Density: calculated and measured

alpha-ThSi2-type LaSi2 (I41/amd). Calculations give 4.967 g/cm³ with GGA-PBE, 5.135 g/cm³ with GGA-PBEsol and 4.94 g/cm³ with r²SCAN. In the lab it is 5.14 g/cm³ (X-ray), 5.1 g/cm³ and 5 g/cm³ (tetragonal, ThSi2 type).

wurtz-stannite Cu2HgSiSe4. Calculations give 6.11 g/cm³ with HSE and 6.19 g/cm³ with r²SCAN. Experiment gives 6.248 g/cm³ (wurtz-stannite, 300 K, X-ray).

CsSmCdTe3 (Cmcm). Calculations give 5.69 g/cm³ with r²SCAN+rVV10, 5.49 g/cm³ with r²SCAN and 5.37 g/cm³ with GGA-PBE. Experiment gives 5.689 g/cm³ (orthorhombic, calculated from X-ray cell).

Pr2W2O9 (P21/c). Calculations give 7.76 g/cm³ with HSE. In the lab it is 7690 kg/m³, or 7.69 g/cm³.

inverse trirutile Cr2WO6. Calculations give 6.87 g/cm³ with HSE, 6.73 g/cm³ with GGA-PBE and 6.85 g/cm³ with r²SCAN. Measurements give 6680 kg/m³, or 6.68 g/cm³.

K3MoF6 (Fm-3m). Calculations give 2.85 g/cm³ with GGA-PBE, 2.98 g/cm³ with r²SCAN and 3.007 g/cm³ with GGA-PBEsol. Experiment gives 3.23 g/cm³ ((NH4)3FeF6 type).

orthorhombic SiP (Cmc21). Calculations give 2.397 g/cm³ with r²SCAN+D3(BJ), 2.5 g/cm³ with PBE+D3(BJ) and 2.36 g/cm³ with r²SCAN+rVV10. In the lab it is 2.4 g/cm³ (powder).

alpha-LiAlH4. Calculations give 0.94 g/cm³ with r²SCAN, 0.93 g/cm³ with HSE and 0.94 g/cm³ with r²SCANh. Measurements give 0.917 g/cm³ (relative density).

A15 Nb3Sn. Calculations give 9.093 g/cm³ with GGA-PBEsol, 9.27 g/cm³ with DFT-LDA and 8.848 g/cm³ with r²SCAN. In the lab it is 8.92 g/cm³, 8.95 g/cm³ (Cr3Si type) and 8.91 g/cm³ (x-ray lattice parameters).

As (Cmce). Calculations give 5.331 g/cm³ with r²SCAN+D3(BJ), 5.01 g/cm³ with GGA-PBE and 5.05 g/cm³ with r²SCAN. In the lab it is 5.577 g/cm³ (arsenolamprite (orthorhombic, black phosphorus type), calculated from X-ray cell, natural mineral).

MnTe2 (Pa-3). Calculations give 6.909 g/cm³ with GGA-PBE and 7.168 g/cm³ with rev-vdW-DF2. In the lab it is 6.15 g/cm³ (from lattice constant).

K2S3 (Cmc21). Calculations give 2.03 g/cm³ with GGA-PBE, 2.12 g/cm³ with r²SCAN and 2.219 g/cm³ with GGA-PBEsol. Experiment gives 2.146 g/cm³ (X-ray density) and 2.1 g/cm³.